Simulation summary

## bare Ru(0001), B atom (in B2H5; bonded to 3 H and B, and to 2 Ru of the surface) of reacted B2H6 (split into B2H5 (on Ru) and H (on Ru)), coverage 0.99 per nm²
RPBE ΔSCF on r2SCAN+rVV10 geometries results
remark: its lab check passed, but had no case like this; other products may be lower
core-level B 1s binding energy (from the Fermi level, calibrated to one measured line): 189.32 eV

## (101) face of alpha-cristobalite SiO$_2$ carrying 4.9 hydroxyls per square nanometre as single silanols, B atom (bonded to 3 Br, and to O of the surface) of intact adsorbed BBr3, surface concentration Γ = 0.61 nm⁻²
r2SCAN ΔSCF on r2SCAN+rVV10 geometries results
remark: its lab check passed, but had no case like this
core-level B 1s binding energy (from the vacuum level of the adsorbate-free surface, calibrated to one measured line): 198.45 eV